Computed values

Within r²SCAN+U, tetragonal SnGeVO$_6$ (#102) is found to have an avg. Bader vol. (Sn) of 9.6 Å3, an avg. Bader vol. (Ge) of 6.2 Å3, an avg. Bader vol. (V) of 6.9 Å3 and an avg. Bader vol. (O) of 11.8 Å3. Within r2SCAN, Dy4Ni2InGe4 (C2/m) is found to have an avg. Bader vol. (Dy) of 17.1 Å3, an avg. Bader vol. (Ni) of 15.4 Å3, an avg. Bader vol. (In) of 27.4 Å3 and an avg. Bader vol. (Ge) of 22.4 Å3. Within r²SCAN+rVV10, Mg4Se3S (R3m) is found to have an avg. Bader vol. (Mg) of 6.7 Å3, an avg. Bader vol. (Se) of 44.5 Å3 and an avg. Bader vol. (S) of 40.9 Å3. orthorhombic Mg$_2$Zn$_2$Ga (#71) was studied in r2SCAN, where its avg. Bader vol. (Mg) equals 7.5 Å3, its avg. Bader vol. (Zn) equals 24.7 Å3 and its avg. Bader vol. (Ga) equals 25.2 Å3. orthorhombic Ho$_2$Cu$_2$O$_5$ (#33) was studied in r²SCAN+U, where its avg. Bader vol. (Ho) equals 13.1 Å3, its avg. Bader vol. (Cu) equals 11.2 Å3 and its avg. Bader vol. (O) equals 13.5 Å3. Within r2SCAN, monoclinic Ti$_6$IrGa$_3$ (#11) is found to have an avg. Bader vol. (Ti) of 11.8 Å3, an avg. Bader vol. (Ir) of 24.9 Å3 and an avg. Bader vol. (Ga) of 20.1 Å3. KLiSO4 (P31c) was studied in r2SCAN, where its avg. Bader vol. (K) equals 19.7 Å3, its avg. Bader vol. (Li) equals 3.0 Å3, its avg. Bader vol. (S) equals 3.5 Å3 and its avg. Bader vol. (O) equals 17.2 Å3. tetragonal Ta$_3$Fe$_2$ (#123) was studied in r2SCAN, where its avg. Bader vol. (Ta) equals 15.8 Å3 and its avg. Bader vol. (Fe) equals 14.2 Å3. Ca2Rh4ZnSb3 (P-4m2) was studied in r2SCAN, where its avg. Bader vol. (Ca) equals 14.1 Å3, its avg. Bader vol. (Rh) equals 22.2 Å3, its avg. Bader vol. (Zn) equals 14.8 Å3 and its avg. Bader vol. (Sb) equals 23.5 Å3. orthorhombic YPdZn$_4$ (#63) was studied in r2SCAN, where its avg. Bader vol. (Y) equals 15.9 Å3, its avg. Bader vol. (Pd) equals 20.5 Å3 and its avg. Bader vol. (Zn) equals 16.9 Å3. monoclinic AlW$_2$MoO$_8$ (#13) was studied in r²SCAN+U, where its avg. Bader vol. (Al) equals 3.4 Å3, its avg. Bader vol. (W) equals 9.8 Å3, its avg. Bader vol. (Mo) equals 12.1 Å3 and its avg. Bader vol. (O) equals 11.9 Å3. Within r2SCAN, tetragonal Nb$_4$Mo$_3$Cr (#123) is found to have an avg. Bader vol. (Nb) of 15.3 Å3, an avg. Bader vol. (Mo) of 18.1 Å3 and an avg. Bader vol. (Cr) of 14.6 Å3. Within r²SCAN+rVV10, orthorhombic TlCuThTe$_3$ (#63) is found to have an avg. Bader vol. (Tl) of 30.9 Å3, an avg. Bader vol. (Cu) of 16.5 Å3, an avg. Bader vol. (Th) of 23.2 Å3 and an avg. Bader vol. (Te) of 40.0 Å3. AgCrHfSe4 (Imma) was studied in r2SCAN, where its avg. Bader vol. (Ag) equals 23.0 Å3, its avg. Bader vol. (Cr) equals 11.2 Å3, its avg. Bader vol. (Hf) equals 13.4 Å3 and its avg. Bader vol. (Se) equals 29.4 Å3. rhombohedral RhCu$_8$Zn$_6$ (#148) was studied in r2SCAN, where its avg. Bader vol. (Rh) equals 16.4 Å3, its avg. Bader vol. (Cu) equals 12.7 Å3 and its avg. Bader vol. (Zn) equals 12.6 Å3. Within r²SCAN+rVV10, Sr8P2N3 (C2/m) is found to have an avg. Bader vol. (Sr) of 22.9 Å3, an avg. Bader vol. (P) of 53.4 Å3 and an avg. Bader vol. (N) of 23.2 Å3.